## Mg2GeSiO6 (R3)
DFT (r2SCAN) results
lowest zone-centre optic mode frequency (negative when imaginary): 248.4 cm-1

## Zn4SSe2Te (Amm2)
PET-OMAD-S (machine-learned potential) results
lowest zone-centre optic mode frequency (negative when imaginary): 42.71 cm-1

## ordered In0.5Ga0.5P0.5Sb0.5 (Pmm2), +2% biaxial strain parallel to (001), zero out-of-plane strain
DFT (PBEsol) results
lowest zone-centre optic mode frequency (negative when imaginary): 57.27 cm-1

## Rb2SnPbI6 (P4/mmm)
DFT (PBEsol) results
lowest zone-centre optic mode frequency (negative when imaginary): -30.37 cm-1

## Mg5ZnSe6 (Cmmm)
DFT (PBEsol) results
lowest zone-centre optic mode frequency (negative when imaginary): -27.56 cm-1

## Cr3GaP (Pm-3m)
DFT (LDA) results
lowest zone-centre optic mode frequency (negative when imaginary): -65.90 cm-1

## ordered Li4Ba0.5Sr0.5B2O6 (Cmmm)
MACE-MPA-0 (machine-learned potential) results
lowest zone-centre optic mode frequency (negative when imaginary): 71.90 cm-1

## Li12Ga4SO11 (Amm2)
DFT (PBEsol) results
lowest zone-centre optic mode frequency (negative when imaginary): -93.02 cm-1

## CdSiO3 (R-3c)
DFT (PBE) results
lowest zone-centre optic mode frequency (negative when imaginary): 102.9 cm-1
orientationally averaged electronic relative permittivity εr,∞: 4.344
mean long-wavelength refractive index: 2.084
extraordinary minus ordinary refractive index: -0.022
lab value: CdSiO3 (orthorhombic): refractive index = 1.739 (at 589 nm)

## SnPtSe4, sheet
DFT (PBEsol) results
lowest zone-centre optic mode frequency (negative when imaginary): 78.31 cm-1

## ordered PbTe0.5S0.5 (P4/mmm)
DFT (PBE) results
lowest zone-centre optic mode frequency (negative when imaginary): -85.86 cm-1

## Ga2AlBN4 (Pm)
DFT (PBEsol) results
lowest zone-centre optic mode frequency (negative when imaginary): 161.9 cm-1

## HgSiN2 (P-6m2)
vdW-DF results
lowest zone-centre optic mode frequency (negative when imaginary): -191.6 cm-1

## titanium dioxide (TiO2) (P4_2/nmc), at p = 8 GPa
BLYP results
lowest zone-centre optic mode frequency (negative when imaginary): -94.99 cm-1

## Cr3SnP (P-42_1m)
MACE-MPA-0 (machine-learned potential) results
lowest zone-centre optic mode frequency (negative when imaginary): 12.69 cm-1

## ordered Zr0.5Ti0.5Si (Cmmm)
MACE-MPA-0 (machine-learned potential) results
lowest zone-centre optic mode frequency (negative when imaginary): 61.46 cm-1